{"compound": "amorphous InGaZnO4 generated with a cooling rate of 270 K/ps", "system": "O atom (of a hydroxyl; neighbours Zn at 2.05 Å (which has 4 O), In at 2.22 Å (5 O), In at 2.25 Å (6 O); H at 0.966 Å; 0.97 Å from the defect) at interstitial H (charge +1; as a hydroxyl; nearest metals Zn at 2.5 Å, In at 2.8 Å, In at 2.8 Å, Ga at 3.0 Å and In at 3.1 Å)", "method": "DFT (r2SCAN)", "remark": "such values missed their lab check; a learned potential made the glass", "quadrupole coupling C_Q of ¹⁷O [MHz]": -6.40, "field-gradient asymmetry η": 0.26}